First-principles data

formula; symmetry; system; theory; remark; result
Hf1 O1 Zr1; Cmmm; gap: HSE06; Meep, on r2SCAN; -; "best focus (BF) difference between two pitches on the photomask 7.8 nm; contrast of the reticle's dense line/space pattern 94.8 %"
Co4 Ga5 Pt1; P4/m; gap: HSE06; Meep, on r2SCAN; -; "best focus (BF) difference between two pitches on the photomask 5.0 nm; contrast of the reticle's dense line/space pattern 94.9 %"
Ba3 F1 Ga1 H1 N3; P1̄; gap: HSE06; Meep, on r2SCAN with the gap of HSE06; -; "best focus (BF) difference between two pitches on the photomask 8.8 nm; contrast of the reticle's dense line/space pattern 99.9 %"
Ba4 Nb4 O24 Pb3 Ti4; P4̄3m; gap: HSE06; Meep, on r2SCAN; -; "best focus (BF) difference between two pitches on the photomask 7.0 nm; contrast of the reticle's dense line/space pattern 99.5 %"
La3 N5 Ru1; P4/ncc; gap: HSE06; Meep, on r2SCAN+rVV10; -; "best focus (BF) difference between two pitches on the photomask 6.2 nm; contrast of the reticle's dense line/space pattern 98.5 %"
Cu1 Rh3 Y2; R3̄m; gap: HSE06; Meep, on r2SCAN; -; "best focus (BF) difference between two pitches on the photomask 11.8 nm; contrast of the reticle's dense line/space pattern 92.5 %"
Hg1 In4 P5; I4̄; gap: HSE06; an index that was given by hand; with an index that was given by hand; "best focus (BF) difference between two pitches on the photomask 15.3 nm; film thickness required to reach an optical density of 3 at 193 nm 46 nm; contrast of the reticle's dense line/space pattern 91.8 %; optical constant n of the film at a wavelength of 193 nm 0.79; thin-film extinction coefficient (k) at λ = 193 nm 2.47"
Heusler Ru₂TaAl; Fm3̄m; gap: HSE06; an index that was given by hand; with an index that was given by hand; "best focus (BF) difference between two pitches on the photomask 5.3 nm; film thickness required to reach an optical density of 3 at 193 nm 52 nm; contrast of the reticle's dense line/space pattern 97.1 %; optical constant n of the film at a wavelength of 193 nm 2.20; thin-film extinction coefficient (k) at λ = 193 nm 2.00"
A15 Mo₃Ge; -; gap: HSE06; an index that was given by hand; with an index that was given by hand; "best focus (BF) difference between two pitches on the photomask 5.4 nm; film thickness required to reach an optical density of 3 at 193 nm 51 nm; contrast of the reticle's dense line/space pattern 95.7 %; optical constant n of the film at a wavelength of 193 nm 2.00; thin-film extinction coefficient (k) at λ = 193 nm 2.07"
Au6 O30 Pd19 Pt2; Immm; gap: HSE06; Meep, on r2SCAN; -; "best focus (BF) difference between two pitches on the photomask 5.9 nm; contrast of the reticle's dense line/space pattern 98.9 %"
YMgGa; P63/mmc; gap: HSE06; Meep, on r2SCAN; -; "best focus (BF) difference between two pitches on the photomask 16.2 nm; contrast of the reticle's dense line/space pattern 93.1 %"